Simulation summary

formula & space group & method & result \\
\hline
monoclinic tetracyanoethylene & P2$_{1}$/c, #14 & r2SCAN+D3(BJ) & volume per atom 15.1 Å³ per atom \\
orthorhombic VRh$_{2}$ & Cmcm, #63 & SevenNet-0 (machine-learned potential) & ΔE$_{f}$ -0.36 eV/atom \\